Computed values

Compound	Symmetry	Functional	Calculated band gap [eV]
MgBe2N2	P-3m1	GW (G0W0 from PBE)	5.66